Formula & Space group & Theory & Remark & Mixing energy relative to ZrO$_2$ and SnO$_2$ in the P42/nmc structure [meV/atom] \\
\hline
ZrSnO4 & I41/a & DFT (r2SCAN) & doubtful: the cell and its end members may not have kept one structure & -20.60 \\
Zr3SnO8 & I-42m & DFT (PBEsol) & doubtful: the cell and its end members may not have kept one structure & -7.970 \\